DFT (r2SCAN) predicts that Zr5Cd2PbB8 (zirconium cadmium lead boride) (P3m1, trigonal) has a mean surface energy of the equilibrium shape of 1.05 J/m², a share of the equilibrium shape on its main form of face of 68 %, a flatness of the equilibrium shape of 3.97, an elongation of the equilibrium shape of 1, a sphericity of the equilibrium shape of 0.67 and a formation energy of a 5 nm particle of -0.646 eV per atom.
r²SCAN (on a learned potential's structures, which DFT didn't relax again where its forces were small, with any size correction from that potential's own relaxations) predicts that Sm3ReO8 (samarium rhenium oxide) (P21/c, monoclinic) (remark: here with no correction for the supercell's size) has a migration barrier for interstitial H in all three directions of 1.12 eV.